First-principles data

Formula  Space group  Case  Functional  Remark  Overall reaction energy per atom removed [eV]
amorphous-phase AlOF  -  reaction Al* + 3 F* + Si(CH3)3(OCH3)(g) → Al vacancy + AlF2(OCH3)(g) + SiF(CH3)3(g) at a top Al atom (originally bonded to 4 F and 2 O), reconstructed surface, 1.39 nm² cell  ωB97M-V//r2SCAN+rVV10  r2SCAN+rVV10 missed its lab check on which materials etch; one site of one small amorphous model  5.34
fluorinated bixbyite In2O3(111), with 3.4 F per nm²  -  reaction In* + 3 F* + 3 H(Me2amd)(g) → In vacancy + In(Me2amd)3(g) + 3 HF(g) (Me2amd = N,N'-dimethylacetamidinate) at a top In atom (originally bonded to 3 O and 3 F), 1.78 nm² cell  HSE06-D3(BJ)//r2SCAN+rVV10  r2SCAN+rVV10 missed its lab check on which materials etch  5.45
(01-12) InF3  -  reaction In* + 3 F* + CH3OH(g) → In vacancy + InF2(OCH3)(g) + HF(g) at a top In atom (originally bonded to 6 F), lateral cell area of 1.17 nm²  ωB97M-V//r2SCAN+rVV10  r2SCAN+rVV10 missed its lab check on which materials etch  5.19
(100)-oriented β-ZrF4 surface  -  reaction Zr* + 4 F* + pyridine(g) → Zr vacancy + ZrF4(py)(g) (py = pyridine) at a top Zr atom (originally bonded to 6 F), lateral cell area of 1.54 nm²  ωB97M-V//r2SCAN+rVV10  not checked against measurements  2.37
(001) SnF4  -  reaction Sn* + 4 F* + pyridine(g) → Sn vacancy + SnF4(py)(g) (py = pyridine) at a top Sn atom (originally bonded to 6 F), lateral cell area of 1.65 nm²  rev-vdW-DF2//r2SCAN+rVV10  not checked against measurements  1.99
amorphous-phase AlF3  -  reaction Al* + 3 F* + 3 SiI4(g) → Al vacancy + AlI3(g) + 3 SiFI3(g) at a top Al atom (originally bonded to 5 F), lateral cell area of 1.39 nm²  HSE06-D3(BJ)//r2SCAN+rVV10  r2SCAN+rVV10 missed its lab check on which materials etch; one site of one small amorphous model  3.37
(100)-oriented β-ZrF4 surface  -  reaction Zr* + 4 F* + 3 H2(g) → Zr vacancy + ZrH3F(g) + 3 HF(g) at a top Zr atom (originally bonded to 6 F), lateral cell area of 1.54 nm²  r2SCAN+rVV10  this method missed its lab check on which materials etch  10.55
clean Y2O3(111) slab with the bixbyite structure  -  reaction Y* + 3 HCOOH(g) → Y vacancy holding 3 H + Y(HCOO)3(g) at a top Y atom (originally bonded to 5 O), lateral cell area of 1.94 nm²  RPBE//r2SCAN+rVV10  r2SCAN+rVV10 missed its lab check on which materials etch  -0.99
fluorinated α-Al2O3 (0001) surface with an F coverage of 15.3 nm⁻²  -  reaction Al* + 3 F* + H(Me2amd)(g) → Al vacancy + AlF2(Me2amd)(g) + HF(g) (Me2amd = N,N'-dimethylacetamidinate) at a top Al atom (originally bonded to 3 O and 3 F), lateral cell area of 1.37 nm²  ωB97M-V//r2SCAN+rVV10  r2SCAN+rVV10 missed its lab check on which materials etch  4.27
fluorinated monoclinic ZrO2(-111), with 18.0 F per nm²  -  reaction Zr* + 4 F* + 2 HI(g) → Zr vacancy + ZrF2I2(g) + 2 HF(g) at a top Zr atom (originally bonded to already come out onto the surface, 6.4 Å from its site, and has 6 F), in a rebuilt form of the surface, 1.33 nm² cell  r2SCAN+rVV10  this method missed its lab check on which materials etch; the surface has many rebuilt forms, and lower ones may exist; the surface is metastable, as it has a lower form  3.13
fluorinated (110) surface of rutile SnO2 bearing 9.3 F atoms per nm²  -  reaction Sn* + 4 F* + SiH4(g) → Sn vacancy + SnHF3(g) + SiH3F(g) at a top Sn atom (originally bonded to 5 O and 1 F), lateral cell area of 1.29 nm²  rev-vdW-DF2//r2SCAN+rVV10  r2SCAN+rVV10 missed its lab check on which materials etch; sensitive to the slab's thickness  3.66
(100) HfF4  -  reaction Hf* + 4 F* + Al(CH3)3(g) → Hf vacancy + HfF3(CH3)(g) + AlF(CH3)2(g) at a top Hf atom (originally bonded to 6 F), lateral cell area of 1.52 nm²  ωB97M-V//r2SCAN+rVV10  r2SCAN+rVV10 missed its lab check on which materials etch  3.77
La2O3 (bulk)  P-3m1  etch reaction 1/2 La2O3(s) + 3 HCl(g) + PEt3(g) → LaCl3(PEt3)(g) + 1.5 H2O(g)  ωB97M-V//r2SCAN+rVV10  only r2SCAN+rVV10 has a lab check's verdict  -0.69
ZnCl2 (bulk)  Pna21  etch reaction ZnCl2(s) + PMe3(g) → ZnCl2(PMe3)(g)  rev-vdW-DF2//r2SCAN+rVV10  only r2SCAN+rVV10 has a lab check's verdict  0.33
fluorinated β-phase Ga2O3(010) with 11.6 F per square nanometre  -  reaction Ga* + 3 F* + 2 HNMe2(g) → Ga vacancy + GaF(NMe2)2(g) + 2 HF(g) at a top Ga atom (originally bonded to 3 F and 2 O), lateral cell area of 1.37 nm²  HSE06-D3(BJ)//r2SCAN+rVV10  r2SCAN+rVV10 missed its lab check on which materials etch; the surface is metastable, as it has a lower form  5.03
CuI (bulk)  F-43m  etch reaction CuI(s) + 2 CO(g) → CuI(CO)2(g)  rev-vdW-DF2//r2SCAN+rVV10  only r2SCAN+rVV10 has a lab check's verdict  -0.15
(10-14) MgCl2  -  reaction Mg* + 2 Cl* + THF(g) → Mg vacancy + MgCl2(THF)(g) at a top Mg atom (originally bonded to 5 Cl), lateral cell area of 1.56 nm²  ωB97M-V//r2SCAN+rVV10  not checked against measurements  2.06
CuCl2(001)  -  reaction Cu* + 2 Cl* + THF(g) → Cu vacancy + CuCl2(THF)(g) at a top Cu atom (originally bonded to 4 Cl), 1.67 nm² cell  RPBE//r2SCAN+rVV10  not checked against measurements; a lower magnetic state may exist; its electronic state is in doubt  0.91
Cl-terminated m-HfO2(-111) (9.2 Cl nm⁻²)  -  reaction Hf* + 4 Cl* + 4 Hhfac(g) → Hf vacancy + Hf(hfac)4(g) + 4 HCl(g) at a top Hf atom (originally bonded to 4 O and 3 Cl), lateral cell area of 1.31 nm²  HSE06-D3(BJ)//r2SCAN+rVV10  r2SCAN+rVV10 missed its lab check on which materials etch; includes the strain of a crowded layer; may include a rearrangement of the surface  0.86
NiCl2 (bulk)  R-3m  etch reaction NiCl2(s) + 2 HI(g) → NiI2(g) + 2 HCl(g)  ωB97M-V//r2SCAN+rVV10  only r2SCAN+rVV10 has a lab check's verdict  2.25
amorphous-phase HfOF2  -  reaction Hf* + 4 F* + 3 Al(CH3)3(g) → Hf vacancy + HfF(CH3)3(g) + 3 AlF(CH3)2(g) at a top Hf atom (originally bonded to 6 F), lateral cell area of 1.39 nm²  r2SCAN+rVV10  this method missed its lab check on which materials etch; one site of one small amorphous model  3.68
F-covered monoclinic ZrO2(-111), 18.0 F atoms/nm²  -  reaction Zr* + 4 F* + HNMe2(g) → Zr vacancy + ZrF3(NMe2)(g) + HF(g) at a top Zr atom (originally bonded to already come out onto the surface, 6.4 Å from its site, and has 6 F), reconstructed surface, 1.33 nm² cell  ωB97M-V//r2SCAN+rVV10  r2SCAN+rVV10 missed its lab check on which materials etch; the surface has many rebuilt forms, and lower ones may exist; the surface is metastable, as it has a lower form  3.68
(10-10) LaCl3  -  reaction La* + 3 Cl* + CO(g) → La vacancy + LaCl3(CO)(g) at a top La atom (originally bonded to 8 Cl), lateral cell area of 1.96 nm²  ωB97M-V//r2SCAN+rVV10  not checked against measurements  4.96
CoCl2 (bulk)  R-3m  etch reaction CoCl2(s) + 2 NH3(g) → CoCl2(NH3)2(g)  HSE06-D3(BJ)//r2SCAN+rVV10  only r2SCAN+rVV10 has a lab check's verdict; another spin state is close in energy  0.04
(110) ZnF2  -  reaction Zn* + 2 F* + 2 SiBr4(g) → Zn vacancy + ZnBr2(g) + 2 SiFBr3(g) at a top Zn atom (originally bonded to 5 F), lateral cell area of 1.65 nm²  HSE06-D3(BJ)//r2SCAN+rVV10  r2SCAN+rVV10 missed its lab check on which materials etch  0.95
fluorinated wurtzite ZnO (10-10) surface with an F coverage of 11.9 nm⁻²  -  reaction Zn* + 2 F* + 2 SiBr4(g) → Zn vacancy + ZnBr2(g) + 2 SiFBr3(g) at a top Zn atom (originally bonded to 4 F and 1 O), lateral cell area of 1.34 nm²  ωB97M-V//r2SCAN+rVV10  r2SCAN+rVV10 missed its lab check on which materials etch; the surface is metastable, as it has a lower form  -0.10
bare anatase TiO2(101)  -  reaction Ti* + 4 CH3OH(g) → Ti vacancy holding 4 H + Ti(OCH3)4(g) at a top Ti atom (originally bonded to 5 O), 1.55 nm² cell  ωB97M-V//r2SCAN+rVV10  r2SCAN+rVV10 missed its lab check on which materials etch  -0.53
bulk Ir  Fm-3m  etch reaction Ir(s) + 2 HCl(g) + 2 CO(g) → IrCl2(CO)2(g) + H2(g)  rev-vdW-DF2//r2SCAN+rVV10  only r2SCAN+rVV10 has a lab check's verdict; a structure isn't fully relaxed  -0.38
(010) YF3  -  reaction Y* + 3 F* + HNMe2(g) → Y vacancy + YF2(NMe2)(g) + HF(g) at a top Y atom (originally bonded to 8 F), lateral cell area of 1.66 nm²  RPBE//r2SCAN+rVV10  r2SCAN+rVV10 missed its lab check on which materials etch  4.91
(110) MgF2  -  reaction Mg* + 2 F* + DME(g) → Mg vacancy + MgF2(DME)(g) (DME = 1,2-dimethoxyethane) at a top Mg atom (originally bonded to 5 F), lateral cell area of 1.58 nm²  RPBE//r2SCAN+rVV10  not checked against measurements  3.18
bulk Cu  Fm-3m  etch reaction Cu(s) + HCl(g) + PF3(g) → CuCl(PF3)(g) + 0.5 H2(g)  rev-vdW-DF2//r2SCAN+rVV10  only r2SCAN+rVV10 has a lab check's verdict  0.37
(100) LiF  -  reaction Li* + F* + Hacac(g) → Li vacancy + Li(acac)(g) + HF(g) at a top Li atom (originally bonded to 5 F), lateral cell area of 1.18 nm²  r2SCAN+rVV10  this method missed its lab check on which materials etch  3.47